lanthanum oxyfluoride (001) on tetragonal hafnium oxide (001)
functional: r2SCAN+rVV10
work per unit area to separate the interface into two free surfaces: 1.86 J m⁻²
minimum distance across the interface d<sub>min</sub>: 2.07 angstrom
interface dipole: -0.70 eV

iron platinum (001) on LiZn(100)
functional: r2SCAN+rVV10
work per unit area to separate the interface into two free surfaces: 3.16 J m⁻²
minimum distance across the interface d<sub>min</sub>: 2.54 angstrom
contact potential V<sub>c</sub>: 1.84 eV

tungsten trioxide (001) on bismuth telluride (0001)
functional: r2SCAN+rVV10
work per unit area to separate the interface into two free surfaces: 0.21 J m⁻²
minimum distance across the interface d<sub>min</sub>: 3.07 angstrom
interface dipole: 1.02 eV

tetrairon nitride (110) on pentatitanium trisilicide (10-10)
functional: r2SCAN+rVV10
work per unit area to separate the interface into two free surfaces: 4.98 J m⁻²
minimum distance across the interface d<sub>min</sub>: 2.34 angstrom
contact potential V<sub>c</sub>: 0.35 eV